Computed values

According to DFT-r2SCAN, tetragonal Ca3MgS4 (space group P4/mmm) has a bulk modulus of 64 GPa.

According to r²SCAN+rVV10, rhombohedral Y3ScSe6 (space group R-3) has an electron density of states mass of 6.4 m_e, an effective density of conduction states at 300 K of 4.1e+20 per cm³, a distance to the next conduction band of 0.00 eV, a hole mass of 0.93 m_e, a hole density of states mass of 1.5 m_e and an effective density of valence states at 300 K of 4.8e+19 per cm³.

At the r²SCAN+U+rVV10 level, monoclinic MgV3I8 (space group C2/m) shows an electron mass (along b) of 2.0 m_e, an electron mass (at 20° from the normal to the ab plane) of 3.4 m_e and an electron mass (at 20° from a) of 42 m_e.

According to DFT-r2SCAN, monoclinic Sr3LaV3O12 (space group Cm) has an electron mass (along b) of 2.4 m_e, an electron mass (normal to the bc plane) of 7.2 m_e and an electron mass (along c) of 33 m_e.

At the DFT-r2SCAN level, Ca3Mg7Cu2 (space group R-3m) shows an absorption of a small sphere in water (400 to 700 nm) of 30 μm²/μm³ and an absorption of a small sphere in water (700 to 1350 nm) of 2.1 μm²/μm³.

At the DFT-r2SCAN level, Al2O3 (space group Pm) shows an electron density of states mass of 0.45 m_e, an effective density of conduction states at 300 K of 7.5e+18 per cm³, a distance to the next conduction band of 2.43 eV, a hole mass of 8.6 m_e, a hole density of states mass of 8.8 m_e and an effective density of valence states at 300 K of 6.5e+20 per cm³.

At the DFT-r2SCAN level, hexagonal Ta3VB8 (space group P6/mmm) shows a volume of 8.8 Å³/atom.

According to r²SCAN+rVV10, tetragonal SbF3 (space group P4/nmm) has an energy of formation of -2.42 eV/atom. As measured, SbF3 (orthorhombic, Ama2) has a formation enthalpy of -915.5 kJ/mol (298 K).

According to r²SCAN+rVV10, triclinic C9H13F6N2O2PRu (space group P1) has an energy of formation of -0.82 eV/atom.

According to DFT-r2SCAN, monoclinic GaAl (space group C2/m) (remark: metallic, and in good metals electrons carry most of the heat) has a bulk over shear modulus of 5.99, a longitudinal sound speed of 4.30 km/s, a transverse sound speed of 1.59 km/s, a mean sound speed of 1.81 km/s, a Debye temperature of 211 K and a minimum lattice thermal conductivity of 0.64 W/(m K).

At the DFT-r2SCAN level, orthorhombic La6Zn2Al (space group Immm) shows a resistivity times mean free path along worst axis of 29.5 ×10⁻¹⁶ Ω m².

At the DFT-r2SCAN level, orthorhombic Fe6RhPd5 (space group Immm) shows a site moments (Rh) of 0.86 μB.